Al₃Ru₂Mn (space group #123), on the lattice of MnFe2Al3 / r2SCAN (remark: doubtful: a control may not isolate what it is meant to, or may not be quite as described) / magnetic moment per atom: 0.5 μB per atom
Al₂Co₂AuFeTi₂ (space group #115), -0.75% biaxial strain in the (001) plane / PBEsol / magnetic moment per atom: 0.0 μB per atom
Ni₁₅Mn (space group #221), on the lattice of MnFe15 / r2SCAN (remark: doubtful: a control may not isolate what it is meant to, or may not be quite as described) / magnetic moment per atom: 0.9 μB per atom
Ni₄CoFe₃ (space group #123), on the lattice of Fe3CoPt4 / PBEsol / magnetic moment per atom: 1.6 μB per atom